Simulation summary

Within HSE, the (11-20) surface of ordered Hf0.25Zr0.75Sb0.5P0.5 [P3m1] (film 3.8 angstroms in thickness) is found to have an E_vac − EF of 4.56 eV.
Within PET-OMat-S (machine-learned potential), Ti3Nb2Ru5 [P4/mmm] (remark: without LO-TO splitting) is found to have a top zone-centre optical mode of 332 cm^-1.
Within vdW-DF-cx, an antimony dopant on a polonium site in Pb2Bi2S3Po2 [P-3m1] (1-in-8 replacement) (remark: doubtful: it includes the strain energy of another functional's geometry) is found to have an energy of substitution of 0.89 eV.
Within BEEF-vdW, a neutral Rh vacancy in RhPO5 [C2/c] (28-atom cell, from the pure elements) (remark: doubtful: it includes the strain energy of another functional's geometry) is found to have a defect formation enthalpy ΔHf of 6.63 eV.
Within HSE, a boron dopant on a carbon site (next to 2 Hf, 3 Ta and 1 V) in HfTa4VC4 [P2/m] (1-in-16 replacement) is found to have an average DOS within approximately ±0.4 eV of the Fermi level of 0.235 states/eV per atom.
Within r²SCAN, the (010) surface of Ag2HgSnS3Te [Cm] (film 4.1 angstroms in thickness) is found to have an electron affinity (EA) of 4.87 eV.
Within TASK, O substituting for H in Cs2LiMnH6 [P-3m1] (16.7% O) is found to have a total spin moment per cell of 3 μB and a largest local spin magnetic moment μ_spin of 3.064 μB.
Within r2SCAN+rVV10, a calcium dopant on a lanthanum site (20-fold site) in LaCo4B [P6/mmm] (1-in-6 replacement) (remark: doubtful: it includes the strain energy of another functional's geometry) is found to have an energy of substitution of 0.26 eV.
CoAu2In2 [P3m1] was studied in PBEsol+DMFT, where its max. long-lived d moment (PM state) equals 0.911 μB and its largest instantaneous d-shell moment m_inst equals 1.584 μB.
Within HSE, a neutral O vacancy in Sr3LaFe4O12 [Im-3m] (40-atom cell) is found to have an average DOS within approximately ±0.4 eV of the Fermi level of 0.056 states/eV per atom, a spin polarisation of the electronic states near the Fermi level of 99.86 % and a largest local spin magnetic moment μ_spin of 3.932 μB.
A sulfur dopant on an oxygen site (site 2 of 2) in LiLa2AuO2Te2 [P-4m2] (1-in-8 replacement) was studied in SevenNet-l3i5 (machine-learned potential), where its energy of substitution equals 3.34 eV.
Within HSE, the (010) surface of GaAl2As2Sb [Imm2] (film 6.2 angstroms in thickness) is found to have a γ_surf of 0.84 J m⁻².
Within r²SCAN, a cobalt dopant on a copper site in La2AuCu2 [P4/mbm] (1-in-12 replacement) is found to have an average DOS within approximately ±0.4 eV of the Fermi level of 0.710 states/eV per atom.
Within r²SCAN, neutral helium at an interstitial site in BaCoS2O8 [C2/m] (36-atom supercell) is found to have a total spin moment per cell of 9 μB and a largest local spin magnetic moment μ_spin of 2.667 μB.
ordered Cd0.8Hg0.2S0.8Te0.2 [Cm] was studied in HSE, where its calculated electronic band gap equals 0.97 eV.
Within rev-vdW-DF2, Sr4S3 [R-3m] (remark: doubtful: it includes the strain energy of another functional's geometry) is found to have an E_form of -1.94 eV per atom.
Within BEEF-vdW, Ru2B3 [P63/mmc] is found to have an average DOS within approximately ±0.4 eV of the Fermi level of 0.213 states/eV per atom.
GaAl5Sb6 [R3] was studied in HSE, where its unit cell dimension a equals 7.528 angstrom and its unit-cell parameter c equals 21.47 angstrom.
A hafnium dopant on a calcium site (8-fold site) in Ca4MgAg5 [P4/mmm] (1-in-16 replacement) was studied in r2SCAN+SOC, where its average DOS within approximately ±0.4 eV of the Fermi level equals 0.563 states/eV per atom.
A phosphorus dopant on a sulfur site (site 1 of 2) in ordered AgAlS1.5Se0.5 [C2] (1-in-12 replacement) was studied in r²SCAN, where its total spin moment per cell equals 1 μB and its largest local spin magnetic moment μ_spin equals 0.293 μB.
Within rev-vdW-DF2, the (110) surface of Sc3Se2S2 [C2/m] (7.0 Å film) is found to have an E_vac − EF of 4.25 eV.
Within DSH, NaBiF6 [R-3] is found to have a calculated E_gap (HOMO-LUMO) of 9.298 eV.
Within GAM, a (11-20) thin film of RbPdF6 (≈8-Å-thick layer, indices in the ordered crystal's lattice basis) is found to have an E_vac − EF of 8.90 eV.
Within SCAN0, Cs2BaCd2S4 [C2/m] is found to have a calculated electronic band gap of 3.71 eV.
Within PET-MAD-S 1.6 (machine-learned potential), MgYSc2Zn4 [R-3m] is found to have an E_form of -0.35 eV per atom.
Sb substituting for Po in FrLiZnPo2 [I-4m2] (1 in 10) was studied in r²SCAN, where its energy of substitution equals 1.42 eV.
ZrNb3CN3 [P3m1] was studied in r²SCAN, where its calculated electronic band gap equals 0.00 eV.
Within r²SCAN, the (100) surface of Ca3Mg2Al7 [C2/m] (13.8 Å film) (remark: doubtful: it includes the strain energy of another functional's geometry) is found to have a γ_surf of 0.88 J m⁻².
A magnesium dopant on an indium site in ordered In0.2Al0.8As0.2Sb0.8 [R3m] (1-in-4 replacement) was studied in HSE (remark: doubtful), where its calculated max. energy gap near EF equals 0.424 eV, its total spin moment per cell equals 0.000 μB and its largest local spin magnetic moment μ_spin equals 0.000 μB.
Within r²SCAN, a neutral La vacancy in LaAlGeO5 [C2/c] (32-atom cell) is found to have a calculated max. energy gap near EF of 3.588 eV and a calculated E_gap (HOMO-LUMO) of 0.741 eV.
Within r²SCAN, a (10-10) film of Mn3Cu4Ge2 (about 12 Å thick (on the ordered crystal's own axes), with Pd for the outermost Cu) is found to have an average DOS within approximately ±0.2 eV of the Fermi level of 0.419 states/eV per atom, a spin polarisation of the electronic states near the Fermi level of -22.59 % and a largest local spin magnetic moment μ_spin of 3.981 μB.
The (10-10) surface of SrNi2Ge [R-3m] (film 9.4 angstroms in thickness) was studied in r²SCAN, where its γ_surf equals 1.47 J m⁻².